DFT results

Crystal, Symmetry, Functional, Result
half-Heusler RuZrSb, -, DFT (r2SCAN), Fermi-level density of states 1.32 per eV per atom
TiIrAu, C2/m, DFT (r2SCAN), reflectivity at 450 nm 50 %; reflectivity at 550 nm 54 %; reflectivity at 633 nm 56 %; reflectivity at 650 nm 56 %
In2ZnIr, P6_3/mmc, DFT (r2SCAN), 5d-projected local density of states at the Fermi level per eV per iridium atom 0.29; 3d-projected local density of states at the Fermi level per eV per zinc atom 0.010; 5s-projected local density of states at the Fermi level per eV per indium atom 0.027; 5p-projected local density of states at the Fermi level per eV per indium atom 0.18
LaBaF5, P4/mmm, DFT (r2SCAN), dE_g/dP 36.9 meV/GPa; computed band gap volume deformation potential -3.07 eV; computed derivative of the smallest direct gap with respect to ln V -3.31 eV; bulk modulus −V(∂P/∂V) 83.3 GPa
In2AsSe, R-3m, DFT (r2SCAN), reflectivity at 450 nm 51 %; reflectivity at 550 nm 40 %; reflectivity at 633 nm 30 %; reflectivity at 650 nm 29 %
PuK3Cl6, R-3, r2SCAN+rVV10 shifted to the HSE06 gap, index of refraction at 589 nm for light polarized perpendicular to the c-axis 1.55; refractive index nc at 589 nm 1.54
Al2CaSiO6, Cc, DFT (r2SCAN), mean atoms-in-molecules (AIM) charge on Ca 1.62 e; mean atoms-in-molecules (AIM) charge on Al 2.58 e; mean atoms-in-molecules (AIM) charge on Si 3.33 e; mean atoms-in-molecules (AIM) charge on O -1.68 e
CaRbPO4, P2_1/m, DFT (r2SCAN), heat of formation -2.85 eV atom⁻¹
NiMg7Si4O16, P-1, r2SCAN+U, volume magnetization μ0M 0.081 T
Ag5TeSe4, P-1, DFT (r2SCAN), cell volume per atom 23.7 Å³ per atom
Tl3BiP2O8, P-3m1, r2SCAN shifted to the HSE06 gap, "direct-transition absorption onset at α = 1 × 10⁴ cm⁻¹ 4.68 eV; computed optical absorption onset relative to Eg 0.04 eV; direct-transition absorption onset at α = 10 × 10⁴ cm⁻¹ 4.79 eV; direct contribution to the absorption coefficient at 589 nm 0.00 per μm; ideal solar cell efficiency η (thickness L = 0.5 μm, direct absorption) 0.0 %"
AgPd4W, Pmmm, DFT (r2SCAN), 5d-projected local density of states at the Fermi level per eV per tungsten atom 1.01; 4d-projected local density of states at the Fermi level per eV per palladium atom 0.32; 4d-projected local density of states at the Fermi level per eV per silver atom 0.074
Zn6RhMg2, P4_2/mnm, DFT (r2SCAN), 4d-projected local density of states at the Fermi level per eV per rhodium atom 0.34; 3d-projected local density of states at the Fermi level per eV per zinc atom 0.005
Sn2(OH)2Cl6·5H2O, C2/c, hybrid DFT (HSE06), computed Eg 4.96 eV
Y2Ag5, Ibam, DFT (r2SCAN), heat of formation -0.23 eV atom⁻¹
DyMoO4Cl, C2/m, DFT (r2SCAN), heat of formation -2.75 eV atom⁻¹